DFT results

| Compound | System | Functional | Remark | net Ni atom uptake per ALD cycle at 100 °C [atoms/nm²] | net Si atom uptake per ALD cycle at 100 °C [atoms/nm²] | net Ni atom uptake per ALD cycle at 200 °C [atoms/nm²] | net Si atom uptake per ALD cycle at 200 °C [atoms/nm²] |
|---|---|---|---|---|---|---|---|
| thermal ALD of Ni2Si on Ni-terminated δ-Ni2Si(100) (axes b < a < c) from Ni(iPr-amd)2, then SiH3N(CH3)2 | doses: 10 Pa for 2 s then 100 Pa for 10 s, with 5 s purges, iPr-amd: N,N'-diisopropylacetamidinate | a mean-field microkinetic model on optB88-vdW//rev-vdW-DF2 (worse than guessing on published processes) | this model missed its lab check; growth from the precursor alone may be false; the model has no sink for the precursor's carbon, so any that stays limits growth; saturation is unsure, as dense layers rebuild the surface; no growth of Ni2Si, with solid C favoured; that may be false, as this functional puts deposition too far uphill | 0.00 | 0.00 | 0.00 | 0.0056 |